{"compound": "Cu2SmGe2", "space_group": "I4/mmm, #139", "method": "DFT (r2SCAN)", "formation energy [eV/atom]": -0.58}